TiBi2 [Fddd] by vdW-DF3-opt1 -> DOS near EF (about ±0.4 eV) 0.621 states/eV per atom
La2Ni2Ga [No. 127] by PBEsol -> cell volume per atom 20 Å³ per atom